crystal & case & functional & dipole moment [D] \\
\hline
gaseous InMe2(vinyl) & name: dimethyl(vinyl)indium & ωB97M-V without VV10//ωB97X-D3(BJ) & 0.19 \\
gaseous Hf(OSiH2OSiH2OH)(MeCp)(CH3)2 & - & ωB97X-D3(BJ) & 2.91 \\